Calculated properties

With r2SCAN+rVV10 on rev-vdW-DF2 geometries, we obtain for an ordered monolayer of the carboxylic acid C12H25NO2 (R-COOH → RCOO* + ½ H2, R = 11-aminoundecyl) on clean Ta(110) (5.21 molecules per nm², 2 per cell) (remark: not checked against measurements; a carboxylate has bent over, and binds through its carbon too) a monolayer formation energy per molecule from the uncoated substrate and the vapor (negative values favorable) of -4.44 eV.
Calculations on an ordered monolayer of the alcohol C12H26O (R-OH → RO* + ½ H2, R = dodecyl) on bare Al(111) (4.15 molecules per nm², 2 per cell) with optB88-vdW on rev-vdW-DF2 geometries (remark: not checked against measurements; a thicker slab binds a little more weakly) yield a monolayer formation energy per molecule from the uncoated substrate and the vapor (negative values favorable) of -2.60 eV.
Calculations on an ordered monolayer of the silanetriol C12H28O3Si (O-H* + R-Si(OH)3 → O-Si(OH)2R* + H2O, R = dodecyl) on hydroxylated m-HfO2(-111) surface, 2.3 terminal OH groups and 2.3 bridging OH groups per nm² (2.29 molecules per nm², 1 per cell) with r2SCAN+rVV10 on rev-vdW-DF2 geometries (remark: not checked against measurements; the silanes aren't cross-linked; protons moved, so the layer isn't quite the equation's product; includes a rearrangement of the surface) yield a monolayer formation energy per molecule from the uncoated substrate and the vapor (negative values favorable) of -2.63 eV.
With r2SCAN+rVV10 on rev-vdW-DF2 geometries, we obtain for an ordered monolayer of the carboxylic acid C7HF5O2 (R-COOH → RCOO* + H*, R = pentafluorophenyl, H* on a surface anion) on pristine GaN(10-10) (3.04 molecules per nm², 1 per cell) (remark: not checked against measurements) a monolayer formation energy per molecule from the uncoated substrate and the vapor (negative values favorable) of -4.19 eV.
With r2SCAN+rVV10 on rev-vdW-DF2 geometries, we obtain for an ordered monolayer of the phosphonic acid C6H7O3P (R-PO(OH)2 → RPO3H* + ½ H2, R = phenyl) on clean Pd(111) (5.09 molecules per nm², 2 per cell) (remark: not checked against measurements; r2SCAN+rVV10's magnetism here may be an artefact; without spin, though the layer may be magnetic) a monolayer formation energy per molecule from the uncoated substrate and the vapor (negative values favorable) of -1.52 eV.
Calculations on an ordered monolayer of the alcohol C8H18O (R-OH → RO* + H*, R = octyl, H* on a surface anion) on bare tetragonal SrTiO3(001), SrO-ended (3.3 molecules per nm², 1 per cell) with optB88-vdW on rev-vdW-DF2 geometries (remark: not checked against measurements) yield a monolayer formation energy per molecule from the uncoated substrate and the vapor (negative values favorable) of -2.18 eV.
With r2SCAN+rVV10 on rev-vdW-DF2 geometries, we obtain for an ordered monolayer of the carboxylic acid C12H25NO2 (R-COOH → RCOO* + ½ H2, R = 11-aminoundecyl) on clean Au(111) (5.49 molecules per nm², 2 per cell) (remark: not checked against measurements; without the herringbone reconstruction) a monolayer formation energy per molecule from the uncoated substrate and the vapor (negative values favorable) of -0.95 eV and a work function of the unfunctionalized surface of 5.28 eV.
With rev-vdW-DF2, we obtain for an ordered monolayer of the phosphonic acid C6H6F9O3P (R-PO(OH)2 → RPO3H* + H*, R = 1H,1H,2H,2H-perfluorohexyl, H* on a surface anion) on uncoated wurtzite-phase ZnO (10-10) (2.98 molecules per nm², 1 per cell) (remark: not checked against measurements) a monolayer formation energy per molecule from the uncoated substrate and the vapor (negative values favorable) of -3.75 eV and a monolayer formation energy per unit area from the uncoated surface and the gas (negative if favourable) of -11.2 eV/nm².
Calculations on an ordered monolayer of the thiol C4H10S (R-SH → RS* + H*, R = butyl, H* on a surface anion) on pristine MgO(100) (4.55 molecules per nm², 2 per cell) with BEEF-vdW on rev-vdW-DF2 geometries (remark: not checked against measurements; protons moved, so the layer isn't quite the equation's product) yield a monolayer formation energy per molecule from the uncoated substrate and the vapor (negative values favorable) of -0.56 eV.
Calculations on an ordered monolayer of the carboxylic acid C13H26O2 (R-COOH → RCOO* + ½ H2, R = dodecyl) on bare Pt(111) (4.28 molecules per nm², 2 per cell) with r2SCAN+rVV10 on rev-vdW-DF2 geometries (remark: not checked against measurements) yield a monolayer formation energy per molecule from the uncoated substrate and the vapor (negative values favorable) of -1.39 eV and a work function of the unfunctionalized surface of 5.84 eV.
With r2SCAN+rVV10 on rev-vdW-DF2 geometries, we obtain for an ordered monolayer of the phosphonic acid C6H7O3P (R-PO(OH)2 → RPO3* + H2, R = phenyl) on clean Ag(111) (3.47 molecules per nm², 1 per cell) (remark: not checked against measurements) a monolayer formation energy per molecule from the uncoated substrate and the vapor (negative values favorable) of -0.56 eV and a work function of the unfunctionalized surface of 4.51 eV.
With rev-vdW-DF2, we obtain for an ordered monolayer of the carboxylic acid C12H25NO2 (R-COOH → RCOO* + H*, R = 11-aminoundecyl, H* on a surface anion) on bare AlN(10-10) (2.59 molecules per nm², 2 per cell) (remark: not checked against measurements) a monolayer formation energy per molecule from the uncoated substrate and the vapor (negative values favorable) of -5.38 eV and a monolayer formation energy per unit area from the uncoated surface and the gas (negative if favourable) of -13.9 eV/nm².
With r2SCAN+rVV10 on rev-vdW-DF2 geometries, we obtain for an ordered monolayer of the amine C18H39N (R-NH2 → RNH2*, R = octadecyl) on clean Cu(110) (4.46 molecules per nm², 2 per cell) (remark: not checked against measurements; a thicker slab binds a little more weakly) a monolayer formation energy per molecule from the uncoated substrate and the vapor (negative values favorable) of -2.41 eV.
Calculations on an ordered monolayer of the phosphonic acid C12H27O3P (R-PO(OH)2 → RPO3H* + H*, R = dodecyl, H* on a surface anion) on clean rutile SnO2 (110) surface (2.33 molecules per nm², 1 per cell) with r2SCAN+rVV10 on rev-vdW-DF2 geometries (remark: not checked against measurements; sensitive to the slab's thickness; protons moved, so the layer isn't quite the equation's product) yield a monolayer formation energy per molecule from the uncoated substrate and the vapor (negative values favorable) of -5.13 eV.
Calculations on an ordered monolayer of the carboxylic acid C7HF5O2 (R-COOH → RCOO* + H*, R = pentafluorophenyl, H* on a surface anion) on pristine Cu2O(111) (2.15 molecules per nm², 2 per cell) with BEEF-vdW on rev-vdW-DF2 geometries (remark: not checked against measurements; a non-stoichiometric surface may be more stable; protons moved, so the layer isn't quite the equation's product; includes a rearrangement of the surface) yield a monolayer formation energy per molecule from the uncoated substrate and the vapor (negative values favorable) of -1.67 eV.
With BEEF-vdW on rev-vdW-DF2 geometries, we obtain for an ordered monolayer of the phosphonic acid C18H39O3P (R-PO(OH)2 → RPO3* + H2, R = octadecyl) on clean Ir(111) (5.24 molecules per nm², 1 per cell) (remark: not checked against measurements; a thicker slab probably binds a little more strongly) a monolayer formation energy per molecule from the uncoated substrate and the vapor (negative values favorable) of -1.45 eV.
With r2SCAN+rVV10 on rev-vdW-DF2 geometries, we obtain for an ordered monolayer of the carboxylic acid C12H25NO2 (R-COOH → RCOO* + ½ H2, R = 11-aminoundecyl) on clean Ru(0001) (4.54 molecules per nm², 2 per cell) (remark: not checked against measurements) a monolayer formation energy per molecule from the uncoated substrate and the vapor (negative values favorable) of -2.47 eV and a work function of the unfunctionalized surface of 5.16 eV.
With r2SCAN+rVV10 on rev-vdW-DF2 geometries, we obtain for an ordered monolayer of the phosphonic acid C12H27O3P (R-PO(OH)2 → RPO3* + H2, R = dodecyl) on clean Rh(111) (4.02 molecules per nm², 1 per cell) (remark: not checked against measurements) a monolayer formation energy per molecule from the uncoated substrate and the vapor (negative values favorable) of -2.02 eV and a work function of the unfunctionalized surface of 5.24 eV.
With rev-vdW-DF2, we obtain for an ordered monolayer of the sulfonic acid C6H6O3S (R-SO3H → RSO3* + ½ H2, R = phenyl) on clean Mo(110) (4.77 molecules per nm², 2 per cell) (remark: not checked against measurements) a monolayer formation energy per molecule from the uncoated substrate and the vapor (negative values favorable) of -2.90 eV, a monolayer formation energy per unit area from the uncoated surface and the gas (negative if favourable) of -13.8 eV/nm² and a work function of the unfunctionalized surface of 4.84 eV.
With BEEF-vdW on rev-vdW-DF2 geometries, we obtain for an ordered monolayer of the silanetriol C6H3F5O3Si (O-H* + R-Si(OH)3 → O-Si(OH)2R* + H2O, R = pentafluorophenyl) on β-phase Si3N4(0001) (areal densities: OH 6.0 nm⁻², NH 6.0 nm⁻²) (4 molecules per nm², 2 per cell) (remark: not checked against measurements; the silanes aren't cross-linked; the uncoated surface has a lower, rebuilt form) a monolayer formation energy per molecule from the uncoated substrate and the vapor (negative values favorable) of -0.34 eV.
Calculations on an ordered monolayer of the thiol C12H26S (R-SH → RS* + ½ H2, R = dodecyl) on bare tetragonal W2N(001), of the β-Mo2N type (5.46 molecules per nm², 1 per cell) with rev-vdW-DF2 (remark: not checked against measurements; the uncoated surface has a lower, rebuilt form) yield a monolayer formation energy per molecule from the uncoated substrate and the vapor (negative values favorable) of -3.17 eV and a monolayer formation energy per unit area from the uncoated surface and the gas (negative if favourable) of -17.3 eV/nm².
Calculations on an ordered monolayer of the phosphonic acid C12H11O3P (R-PO(OH)2 → RPO3H* + H*, R = biphenyl-4-yl, H* on a surface anion) on clean rutile TiO2 (110) surface (2.61 molecules per nm², 1 per cell) with optB88-vdW on rev-vdW-DF2 geometries (remark: not checked against measurements; sensitive to the slab's thickness) yield a monolayer formation energy per molecule from the uncoated substrate and the vapor (negative values favorable) of -3.54 eV.
Calculations on an ordered monolayer of the amine C6H7N (R-NH2 → RNH2*, R = phenyl) on bare RuAl(110) (3.19 molecules per nm², 2 per cell) with r2SCAN+rVV10 on rev-vdW-DF2 geometries (remark: not checked against measurements; r2SCAN+rVV10's magnetism here may be an artefact; a ring has leant over, and binds through its carbons) yield a monolayer formation energy per molecule from the uncoated substrate and the vapor (negative values favorable) of -1.68 eV.
With optB88-vdW on rev-vdW-DF2 geometries, we obtain for an ordered monolayer of the carboxylic acid C12H22O2 (R-COOH → RCOO* + ½ H2, R = undec-10-enyl) on bare W(110) (4.72 molecules per nm², 1 per cell) (remark: not checked against measurements; a carboxylate has bent over, and binds through its carbon too) a monolayer formation energy per molecule from the uncoated substrate and the vapor (negative values favorable) of -3.40 eV.